Computed values

We ran DFT (LDA) on orthorhombic Ti3MoAl8 in Imm2 and found that its density of states N(E) averaged over approximately E_F ± 0.4 eV is 0.558 states/eV per atom.
When rhombohedral PbTiSe3 in R3m is calculated with DFT-PBEsol, the density of states N(E) averaged over approximately E_F ± 0.4 eV is 0.449 states/eV per atom.
When the Sb_S defect (next to 3 Ta) in hexagonal MoTaS4 in P-6m2 (1-in-16 replacement) is calculated with DFT-PBE, the density of states N(E) averaged over approximately E_F ± 0.4 eV is 0.308 states/eV per atom.
We ran optB88-vdW on a neutral Mg-on-Sb antisite in Mg6GaSb in Pmm2 (32-atom cell) and found that its density of states N(E) averaged over approximately E_F ± 0.4 eV is 0.445 states/eV per atom.
When cubic FeAg3 in Pm-3m is calculated with DFT-r2SCAN (remark: not the ground state), the density of states N(E) averaged over approximately E_F ± 0.4 eV is 0.953 states/eV per atom, the spin polarization around the Fermi energy is -71.94 % and the largest local spin magnetic moment μ_spin is 3.091 Bohr magnetons.
When the neutral Va_O defect in rutile VO2 (24-atom supercell) is calculated with DFT-PBEsol, the density of states N(E) averaged over approximately E_F ± 0.4 eV is 0.570 states/eV per atom, the spin polarization around the Fermi energy is 48.78 %, the net magnetic moment of the simulation cell (spin only) is 8.022 Bohr magnetons and the largest local spin magnetic moment μ_spin is 0.954 Bohr magnetons.
When the neutral Ge_Mg defect (next to 1 Ge and 2 Si) in orthorhombic Ba4Mg2In2Si3Ge in Fmm2 (24-atom supercell) is calculated with DFT-r2SCAN, the density of states N(E) averaged over approximately E_F ± 0.4 eV is 0.347 states/eV per atom.
We ran DFT-r2SCAN on Zr substituting for Nb in A15 Nb3Al in Pm-3n (16.7% Zr) (remark: doubtful: the average over energy may be far from the value at the Fermi level itself, and can even change the other way) and found that its density of states N(E) averaged over approximately E_F ± 0.4 eV is 1.207 states/eV per atom.
When the S_C defect in trigonal Ta4CN in P-3m1 (1-in-4 replacement) is calculated with SCAN, the density of states N(E) averaged over approximately E_F ± 0.4 eV is 0.399 states/eV per atom.
We ran DFT (LDA) on orthorhombic Hf3CN2 in Immm and found that its density of states N(E) averaged over approximately E_F ± 0.4 eV is 0.247 states/eV per atom.
We ran DFT-PBEsol on hexagonal AuCuSn2 in P-6m2 (remark: doubtful) and found that its density of states N(E) averaged over approximately E_F ± 0.4 eV is 0.313 states/eV per atom.
When Hf substituting for Fe in bcc Fe in Im-3m (12.5% Hf) is calculated with DFT-PBE, the density of states N(E) averaged over approximately E_F ± 0.4 eV is 0.849 states/eV per atom, the spin polarization around the Fermi energy is -2.88 %, the net magnetic moment of the simulation cell (spin only) is 14.36 Bohr magnetons and the largest local spin magnetic moment μ_spin is 2.410 Bohr magnetons.